Calculated properties

compound	space group	case	theory	formation energy per atom [eV per atom]
ReNbAlO6	No. 65	treated as non-magnetic	r2SCAN	-2.52